Simulation summary

According to LAK, gamma-Si3N4 [Fd-3m] (+3% uniaxial strain along [111]) has an energy relative to the unstrained cell of 17.44 meV/atom and a uniaxial stress, positive in tension of 22.40 GPa. At the DFT-PBEsol level, AlBN2 [Pmn21] (+3% equibiaxial strain in (100), other strain components zero) shows an energy relative to the unstrained cell of 29.38 meV/atom and a mean in-plane stress, positive in tension of 18.62 GPa. At the DFT-r2SCAN level, CsBrF2 [Pnnm] (+1.5% biaxial strain in the (010) plane) shows an energy relative to the unstrained cell of 0.797 meV/atom and a mean in-plane stress, positive in tension of 0.299 GPa. According to PET-OMat-S (machine-learned potential), NbAs2 [C2/m] (+1.5% biaxial strain in the (100) plane) has an energy relative to the unstrained cell of 5.258 meV/atom and a mean in-plane stress, positive in tension of 2.928 GPa. According to PBEsol+D3, B2PSb [R3m] (biaxial ε_∥ = +1.5%, (11-20) plane) has an energy relative to the unstrained cell of 6.710 meV/atom and a mean in-plane stress, positive in tension of 4.618 GPa. According to PBEsol+D3, chalcopyrite CdSiAs2 ([110], [001] shear strain component = +3%) has an energy relative to the unstrained cell of 2.982 meV/atom and a shear stress of 1.378 GPa. At the DFT-r2SCAN level, Cd2HfSnO6 [R3] (biaxial ε_∥ = +1.5%, (0001) plane) shows an energy relative to the unstrained cell of 5.952 meV/atom and a mean in-plane stress, positive in tension of 5.022 GPa. According to DFT-r2SCAN, wurtzite AlN [P63mc] (under uniaxial strain of +0.5% in the [0001] direction) has an energy relative to the unstrained cell of 0.281 meV/atom and a uniaxial stress, positive in tension of 1.737 GPa. According to DFT-PBEsol, BaRhO6I [P312] ([11-20], [0001] shear strain component = +4.5%) has an energy relative to the unstrained cell of 3.142 meV/atom and a shear stress of 1.415 GPa. According to DFT-r2SCAN, Cd2Zn2Se3Te [Pm] ([001], [010] shear strain component = +6.75%) has an energy relative to the unstrained cell of 7.308 meV/atom and a shear stress of 1.275 GPa. At the PET-OMAD-S (machine-learned potential) level, Ga2AlBN4 [P-42m] (biaxial ε_∥ = -0.75%, (001) plane) shows an energy relative to the unstrained cell of 1.201 meV/atom and a mean in-plane stress, positive in tension of -2.675 GPa. According to DFT (LDA), Li2BaTiO4 [I-42m] (under uniaxial strain of -0.75% in the [001] direction) has an energy relative to the unstrained cell of 0.297 meV/atom and a uniaxial stress, positive in tension of -0.900 GPa. At the GFN1-xTB (tight binding) level, SnSi3 [R3m] (biaxial ε_∥ = -1.6%, (0001) plane) shows an energy relative to the unstrained cell of 5.640 meV/atom and a mean in-plane stress, positive in tension of -2.371 GPa. At the GAM level, Cu2InGaS4 [I-4] ([001], [110] shear strain component = +3.6%) shows an energy relative to the unstrained cell of 3.638 meV/atom and a shear stress of 1.486 GPa. According to MACE-MPA-0 (machine-learned potential), CaLaRu2Sn2 [P4mm] (biaxial ε_∥ = +4.5%, (001) plane) has an energy relative to the unstrained cell of 39.05 meV/atom and a mean in-plane stress, positive in tension of 5.470 GPa. According to DFT-PBEsol, WAlO4 [C2/m] (biaxial ε_∥ = +2%, (001) plane) has an energy relative to the unstrained cell of 9.923 meV/atom and a mean in-plane stress, positive in tension of 7.961 GPa.